When BiSbS3 (R3m) is calculated with GW (G0W0@PBE), the theoretical smallest valence-to-conduction band gap at the same k-point is 0.711 eV.